Calculated properties

Calculations on Ge diffusion along the Cu(111)/N-terminated WC-type TaN(0001) coincidence interface (periodic interface cell with 4:3 surface cells, 30° between the lattices, TaN strain -0.6% × -0.6%) with RPBE (remark: the same calculation in r2SCAN missed its lab check; an idealized interface) yield a migration barrier of the pair of substitutional Ge and a vacancy on Cu sites (along [-101]) of 0.71 eV and a migration barrier of the pair of substitutional Ge and a vacancy on Cu sites (along [1-21]) of 0.71 eV.